First-principles data

Formula, Method, Remark, C-C distance in the transition state (breaking bond) [Å], Magnitude of the transition state's imaginary frequency (rigid slab) [cm-1], Net Bader charge on the adsorbate in the transition state [e], Zero-point correction to the forward barrier [eV]
breakdown of CH₃C(C)CO already adsorbed on ruthenium (0001) into CH₃CC* and CO*, rev-vdW-DF2, -, 2.00, 455, -1.00, -0.08
breakdown of CHC(C)CH already adsorbed on molybdenum (111) into CHCC* and CH*, rev-vdW-DF2, "the barrier may be too low, as DFT didn't follow the whole path", 2.07, 327, -2.48, -0.08
breakdown of CHCHO already adsorbed on rhodium (211) into HCO* and CH*, rev-vdW-DF2, -, 1.80, 489, -0.53, -0.09
breakdown of CH₃C(O)CC(CH₃)O already adsorbed on iridium (111) into CH₃C(C)O* and CH₃CO*, rev-vdW-DF2, -, 1.90, 371, -0.84, -0.09